- C14 Laves phase Au$_{2}$K (space group #194): PBE near-Fermi-level density of states (DOS, window half-width ≈ 0.4 eV) 0.249 states/eV per atom
- monoclinic HfSi$_{8}$Ti$_{2}$Zr (space group #8): LDA near-Fermi-level density of states (DOS, window half-width ≈ 0.4 eV) 0.281 states/eV per atom
- FeB-type LaSi, indium replacing silicon (In$_{Si}$), 6.25% In: PBE near-Fermi-level density of states (DOS, window half-width ≈ 0.4 eV) 0.824 states/eV per atom
- W2GeSi3 (space group P2/m), neutral Si-on-Ge antisite, 24-atom cell: revTPSS near-Fermi-level density of states (DOS, window half-width ≈ 0.4 eV) 0.143 states/eV per atom
- orthorhombic Br$_{3}$I$_{3}$Ru$_{2}$ (space group #38), tellurium replacing iodine (Te$_{I}$) (site 2 of 2), 16.7% Te: PBE near-Fermi-level density of states (DOS, window half-width ≈ 0.4 eV) 0.706 states/eV per atom
- TiPtSe4 (space group P-3m1), As substituting for Se (next to 3 Ti), 6.25% As: MS2 near-Fermi-level density of states (DOS, window half-width ≈ 0.4 eV) 0.218 states/eV per atom
- tetragonal BW$_{2}$ (space group #140): PBEsol near-Fermi-level density of states (DOS, window half-width ≈ 0.4 eV) 0.543 states/eV per atom
- tetragonal C$_{2}$MoSi (space group #115): PBE near-Fermi-level density of states (DOS, window half-width ≈ 0.4 eV) 0.658 states/eV per atom
- trigonal GeS$_{3}$SeZr (space group #156), phosphorus replacing sulfur (P$_{S}$) (site 2 of 3), 16.7% P: PBE+D3(BJ) near-Fermi-level density of states (DOS, window half-width ≈ 0.4 eV) 0.276 states/eV per atom
- cubic HfTiW$_{4}$ (space group #216), neutral tungsten on the hafnium site (W$_{Hf}$), 24-atom cell: AM05 near-Fermi-level density of states (DOS, window half-width ≈ 0.4 eV) 0.528 states/eV per atom
- NbTi3Si2Ge2 (space group Pmmm), Sb substituting for Si, 25% Sb: PBEsol near-Fermi-level density of states (DOS, window half-width ≈ 0.4 eV) 0.580 states/eV per atom
- CSZr$_{2}$ MAX phase: r2SCAN near-Fermi-level density of states (DOS, window half-width ≈ 0.4 eV) 0.209 states/eV per atom
- trigonal MoSe$_{2}$Te$_{2}$Ti (space group #156), neutral selenium on the tellurium site (Se$_{Te}$) (next to 3 Mo), 24-atom cell: r²SCAN+D3(BJ) near-Fermi-level density of states (DOS, window half-width ≈ 0.4 eV) 0.296 states/eV per atom
- trigonal Al$_{2}$C$_{2}$TiV$_{3}$ (space group #156), germanium replacing aluminum (Ge$_{Al}$) (next to 6 Al and 6 V), 1 in 8: r2SCAN near-Fermi-level density of states (DOS, window half-width ≈ 0.4 eV) 0.511 states/eV per atom
- rhombohedral AsIn$_{4}$PSb$_{2}$ (space group #160), silicon replacing indium (Si$_{In}$) (next to 3 P and 1 Sb), under -0.5% of biaxial strain in the (0001) plane, 25% Si: PBE (remark: doubtful) near-Fermi-level density of states (DOS, window half-width ≈ 0.4 eV) 0.205 states/eV per atom
- hexagonal Cu$_{6}$IrRh (space group #187), neutral carbon in an interstitial position (C$_{i}$), 24-atom cell: r²SCAN+rVV10 near-Fermi-level density of states (DOS, window half-width ≈ 0.4 eV) 0.586 states/eV per atom
- orthorhombic In$_{3}$Na$_{2}$Sn$_{3}$ (space group #47): PBE+D3(BJ) near-Fermi-level density of states (DOS, window half-width ≈ 0.4 eV) 0.472 states/eV per atom
- monoclinic B$_{3}$CoNi$_{2}$ (space group #12): PBE near-Fermi-level density of states (DOS, window half-width ≈ 0.4 eV) 0.386 states/eV per atom
- orthorhombic AuIn$_{2}$Sn$_{2}$ (space group #41): PBE near-Fermi-level density of states (DOS, window half-width ≈ 0.4 eV) 0.406 states/eV per atom
- TiVSiGe (space group Pmm2): PBEsol near-Fermi-level density of states (DOS, window half-width ≈ 0.4 eV) 0.686 states/eV per atom
- hexagonal NbS$_{4}$W (space group #187), under +3% of biaxial strain in the (0001) plane: LDA (remark: doubtful) near-Fermi-level density of states (DOS, window half-width ≈ 0.4 eV) 0.373 states/eV per atom
- orthorhombic MoPt$_{2}$Si$_{3}$ (space group #26): PBE near-Fermi-level density of states (DOS, window half-width ≈ 0.4 eV) 0.218 states/eV per atom
- tetragonal Al$_{3}$Co (space group #123), manganese replacing cobalt (Mn$_{Co}$), 1 in 8: r2SCAN near-Fermi-level density of states (DOS, window half-width ≈ 0.4 eV) 0.432 states/eV per atom, spin polarization near the Fermi level -4.50 %, M$_{tot}$ per cell 2.189 μB, highest spin magnetic moment among all atomic sites 2.845 μB
- C15 HfZn$_{2}$: revPBE (remark: doubtful) near-Fermi-level density of states (DOS, window half-width ≈ 0.4 eV) 0.903 states/eV per atom